First-principles data

InGa₆As₇ in R3, Sb at the As position (site 2 of 3), 1 out of 14; TPSS (remark: doubtful: it includes the strain energy of another functional's geometry); substitution energy: 0.61 eV
Cd2Hg3Zn2Te7 in P1, Au substituting for Hg (site 3 of 3), 1 in 6; DFT-HSE06 (remark: doubtful: it includes the strain energy of another functional's geometry); substitution energy: 1.06 eV
Zr₂NiGe₂ in C2/m, Cu at the Ni position, 1 out of 6; DFT-PBEsol; substitution energy: 0.70 eV
NiO₂ (nickel dioxide), S at the O position in a sheet, 1 out of 24; DFT-HSE06 (remark: doubtful: it includes the strain energy of another functional's geometry); substitution energy: 0.98 eV
Na₂TlInS₄ in P2/m, As at the S position (next to 2 In, 3 Na and 1 Tl), 1 out of 16; vdW-DF-cx (remark: doubtful: it includes the strain energy of another functional's geometry); substitution energy: 2.50 eV
CuHg₂GaS₄ in I4̄, In at the Hg position (site 1 of 2), 1 out of 8; DFT-HSE06 (remark: doubtful: it includes the strain energy of another functional's geometry); substitution energy: 0.10 eV
cubic perovskite BaNbO3 in Pm-3m, La substituting for Nb, 1 in 7; DFT-PBEsol; substitution energy: -0.20 eV
Sr₃InCrO₆ in R3̄c, Cd at the In position, 1 out of 4; DFT-PBEsol (remark: not the ground state); substitution energy: 0.78 eV
Ti4InSnC2 in P-6m2, Al substituting for In, 1 in 4; r2SCAN+SOC (remark: doubtful: it includes the strain energy of another functional's geometry); substitution energy: 0.11 eV
HfNiAl₅ in P4/mmm, Sc at the Hf position, 1 out of 4; PET-OMAD-S (machine-learned potential); substitution energy: -0.47 eV
Cu₂GeTe₃ (copper germanium telluride) in Cc, Bi at the Ge position, 1 out of 6; WC (remark: doubtful: it includes the strain energy of another functional's geometry); substitution energy: 0.51 eV
monoclinic Nb6C5 in C2/m, Cd substituting for Nb (site 2 of 2), 1 in 18; DFT-r2SCAN; substitution energy: 4.39 eV
stannite-type CZTSe, Si at the Sn position, 1 out of 4; optPBE-vdW; substitution energy: 0.13 eV
CoAg in R-3m, Ru substituting for Co, 1 in 16; DFT-PBEsol; substitution energy: 0.28 eV
Mn5Si3-type Y₅Si₃, Co at the Si position, 1 out of 12; PET-OMat-S (machine-learned potential); substitution energy: 2.05 eV
ordered Hf₀.₇₅Ti₀.₂₅O₂ in P4̄3m, P at the O position (3-fold site), 1 out of 16; LAK (remark: doubtful: it includes the strain energy of another functional's geometry); substitution energy: 8.69 eV
FeSi2 in P4/mmm, Nb substituting for Si, 1 in 16; DFT (LDA) (remark: doubtful: it includes the strain energy of another functional's geometry); substitution energy: 1.46 eV
TaNi₇ in P6̄m2, Pd at the Ni position (site 1 of 3), 1 out of 21; MACE-MPA-0 (machine-learned potential); substitution energy: -0.09 eV
Ca₃Ir₄Sn₄ in I4̄2m, Sb at the Sn position, 1 out of 12; BEEF-vdW; substitution energy: -0.21 eV
TiAuAl in I4mm, In at the Al position, 1 out of 9; PET-OMAD-S (machine-learned potential); substitution energy: 0.77 eV
W3S4Te2 in Cm, Mo substituting for W (next to 5 S and 1 Te), 1 in 9; r2SCAN+D3(BJ)-ATM; substitution energy: -0.33 eV
LaIrPdAs2 in P4/nmm, Sr substituting for La, 1 in 8; PET-OMAD-S (machine-learned potential); substitution energy: 0.93 eV
GaAl₃N₃P in Cm, Mg at the Al position (site 4 of 6), 1 out of 18; DFT-HSE06 (remark: doubtful: it includes the strain energy of another functional's geometry); substitution energy: 0.70 eV
LaScGa₂ in P4/mmm, Ba at the La position, 1 out of 8; DFT-r2SCAN; substitution energy: 0.93 eV
Sc₂Rh₄ZnSn in R3̄m, Al at the Zn position, 1 out of 4; DFT-r2SCAN; substitution energy: -0.97 eV
Al₆Ge₅ in R3̄c, Zn at the Al position, 1 out of 24; r2SCAN+rVV10; substitution energy: 0.42 eV
PtPd6Ag in Fm-3m, Fe substituting for Pd, 1 in 24; OFR2 (remark: doubtful: it includes the strain energy of another functional's geometry); substitution energy: -0.41 eV
Ta3Ru4Al in R-3m, Mn substituting for Ta (8-fold site), 1 in 12; DFT-r2SCAN; substitution energy: -1.03 eV
AgPS in Pnma, Se at the S position, 1 out of 8; DFT-r2SCAN; substitution energy: 0.29 eV
Cu2MnSiSe4 in Pmn21, Ga substituting for Si, 1 in 4; DFT (LDA) (remark: doubtful: it includes the strain energy of another functional's geometry); substitution energy: -0.39 eV
rock-salt indium monotelluride, Ir at the In position, 1 out of 16; DFT-PBEsol (remark: doubtful); substitution energy: 0.66 eV
Pd₄Ag₅ in I4/mmm, Cd at the Ag position (next to 6 Ag and 6 Pd), 1 out of 15; DFT-HSE06 (remark: doubtful); substitution energy: -0.97 eV